First-principles data

- CdF2(111), reaction Cd* + 2 F* + 2 Zn(C2H5)2(g) → Cd vacancy + Cd(C2H5)2(g) + 2 ZnF(C2H5)(g) at a top Cd atom (originally bonded to 7 F), 1.50 nm² cell: RPBE//r2SCAN+rVV10 (remark: r2SCAN+rVV10 missed its lab check on which materials etch) overall reaction energy, normalized per atom removed 1.55 eV
- (01-12) GaF3 with one additional GaF3 unit, reaction Ga* + 3 F* + SiI4(g) → GaF2I(g) + SiFI3(g) at the added Ga atom (originally bonded to 6 F), 2.01 nm² slab cell: rev-vdW-DF2//r2SCAN+rVV10 (remark: r2SCAN+rVV10 missed its lab check on which materials etch) overall reaction energy, normalized per atom removed 1.02 eV
- β-ZrF4(100) with one added ZrF4 unit, reaction Zr* + 4 F* + Hdmae(g) → ZrF3(dmae)(g) + HF(g) (dmae = 2-dimethylaminoethoxide) at the added Zr atom (originally bonded to 6 F), 1.54 nm² cell: RPBE//r2SCAN+rVV10 (remark: r2SCAN+rVV10 missed its lab check on which materials etch) overall reaction energy, normalized per atom removed -0.02 eV
- HfO2(-111) (monoclinic, fluorinated surface, 18.3 F/nm²), reaction Hf* + 4 F* + H2(g) → Hf vacancy + HfHF3(g) + HF(g) at a top Hf atom (originally bonded to 6 F; already out on the surface, 6.3 Å from its lattice site), surface: rebuilt, cell area: 1.31 nm²: rev-vdW-DF2//r2SCAN+rVV10 (remark: r2SCAN+rVV10 missed its lab check on which materials etch; the surface has many rebuilt forms, and lower ones may exist; the surface is metastable, as it has a lower form) overall reaction energy, normalized per atom removed 4.10 eV
- bulk HfF4 [C2/c], etch reaction HfF4(s) + 2 iPrOH(g) → HfF2(OiPr)2(g) + 2 HF(g): r2SCAN+rVV10 overall reaction energy, normalized per atom removed 3.48 eV
- LaCl3(10-10), reaction La* + 3 Cl* + 3 C2H6(g) → La vacancy + La(C2H5)3(g) + 3 HCl(g) at a top La atom (originally bonded to 8 Cl), 1.96 nm² cell: ωB97M-V//r2SCAN+rVV10 (remark: r2SCAN+rVV10 missed its lab check on which materials etch) overall reaction energy, normalized per atom removed 13.66 eV
- bulk crystalline CaO [Fm-3m], etch reaction CaO(s) + 2 Htfac(g) → Ca(tfac)2(g) + H2O(g) (tfac = trifluoroacetylacetonate): r2SCAN+rVV10 overall reaction energy, normalized per atom removed 0.07 eV
- ZnF2(110) with one added ZnF2 unit, reaction Zn* + 2 F* + 2 Si(CH3)3(OCH3)(g) → Zn(OCH3)2(g) + 2 SiF(CH3)3(g) at the added Zn atom (originally bonded to 5 F), 1.65 nm² cell: r2SCAN+rVV10 (remark: this method missed its lab check on which materials etch) overall reaction energy, normalized per atom removed 2.24 eV
- bulk crystalline CuCl [F-43m], etch reaction CuCl(s) + CH3SH(g) → Cu(SCH3)(g) + HCl(g): rev-vdW-DF2//r2SCAN+rVV10 (remark: only r2SCAN+rVV10 has a lab check's verdict) overall reaction energy, normalized per atom removed 2.46 eV
- bulk MgO [Fm-3m], etch reaction MgO(s) + 2 HCl(g) + NMe3(g) → MgCl2(NMe3)(g) + H2O(g): r2SCAN+rVV10 overall reaction energy, normalized per atom removed 0.10 eV
- α-AlF3(01-12) with an added AlF3 monomer, reaction Al* + 3 F* + THF(g) → AlF3(THF)(g) at the added Al atom (originally bonded to 5 F), 1.92 nm² slab cell: r2SCAN+rVV10 (remark: not checked against measurements) overall reaction energy, normalized per atom removed 1.70 eV
- bulk crystalline Ga2O3 [C2/m], etch reaction 1/2 Ga2O3(s) + 3 HCl(g) + N2H4(g) → GaCl3(N2H4)(g) + 1.5 H2O(g): rev-vdW-DF2//r2SCAN+rVV10 (remark: only r2SCAN+rVV10 has a lab check's verdict) overall reaction energy, normalized per atom removed -1.57 eV